A (110) film of RhPd (about 8 Å thick ({100} on the underlying cubic axes), with Fe for the outermost Pd) was studied in GGA-PBE, where its magnetization M equals 1.1 Bohr magnetons per atom.
Within GGA-PBEsol, the (10-10) surface of Hf2S (P63/mmc) (8.7 Å film) is found to have a work function φ of 4.0 eV.
Within MACE-MPA-0 (machine-learned potential), the (110) surface plane of orthorhombic ordered Sn0.5Si0.5O2 (C222_1, orthorhombic) (5.1 Å slab) is found to have a surface energy per unit area of 0.4 J m-2.
An oxygen dopant on a carbon site (O_C) in rhombohedral ordered Hf0.5Zr0.5C (R-3m, rhombohedral) (1 out of 14) was studied in GGA-PBEsol, where its density of states N(E) averaged over approximately E_F ± 0.4 eV equals 0.159 states/eV per atom.
The (11-20) surface plane of trigonal ordered In0.5Al0.5N (P3m1, trigonal) (5.0 Å slab) was studied in HSE06@PBE, where its ionization energy equals 6.0 eV.
Within GGA-PBE, a neutral O vacancy (site 4 of 4) in Li2Co3NbO8 (P63mc) (28-atom cell, from the pure elements) is found to have a formation enthalpy of 4.0 eV.
The (100) surface of HfCoNiSi2 (I-4m2) (7.4 Å film) was studied in DFT-LDA, where its work function φ equals 4.7 eV.
Within GGA-PBEsol, the (010) surface plane of orthorhombic MnNb (Cmmm, orthorhombic) (11.1 Å slab) is found to have a mean nearest-neighbour (NN) spacing of 2.535 Å, a distance between the top and bottom atomic planes of the slab of 9.136 Å and a shortest nearest-neighbor distance of 2.487 Å.
The (010) surface plane of orthorhombic CoFe (Cmmm, orthorhombic) (16.0 Å slab) was studied in RPBE, where its density of states N(E) averaged over approximately E_F ± 0.2 eV equals 0.830 states/eV per atom, its spin polarization near the Fermi level equals -63.58 % and its largest atomic spin magnetic moment equals 2.871 μ_B.
A phosphorus dopant on a sulfur site (P_S) in trigonal HfSSe (P-3m1, trigonal) (1 out of 8) was studied in HSE (remark: doubtful), where its total spin moment per cell equals 0.000 μ_B and its largest atomic spin magnetic moment equals 0.000 μ_B.
Within HSE03, the (100) surface plane of tetragonal O2Zr (P4_2/nmc, tetragonal) (9.1 Å slab) is found to have an ionization energy of 5.9 eV.
Within GGA-PBE, the (100) surface plane of tetragonal LiO2Ti (I4_1/amd, tetragonal) (6.1 Å slab) is found to have a density of states N(E) averaged over approximately E_F ± 0.2 eV of 0.243 states/eV per atom.